compound, space group, case, theory, result
SnC7Si4, P1, -, GFN1-xTB (tight binding), Θ_D (elastic) 446.2 K
ZnHfBi, P4/nmm, -, GGA-PBEsol, N(E) within ~0.2 eV of E_F 0.439 states/eV per atom; Voigt–Reuss–Hill shear modulus 38.64 GPa; E_VRH 99.38 GPa; stiffness matrix element C11 111.3 GPa; stiffness matrix element C12 57.88 GPa; stiffness matrix element C13 56.04 GPa
CdHgZn5Te7, R3m, -, Stillinger-Weber (force field), stiffness matrix element C44 16.23 GPa; VRH Poisson's ratio 0.327; longitudinal acoustic velocity (polycrystalline average) 3.523 km/s; S-wave velocity of the polycrystalline material 1.786 km/s; Θ_D (elastic) 192.2 K
SrLaAu2P2, P-3m1, "-3.6% strain along [11-20], no Poisson relaxation", PET-OMAD-S (machine-learned potential), E_strain 15.55 meV per atom; uniaxial stress σ (positive in tension) -6.530 GPa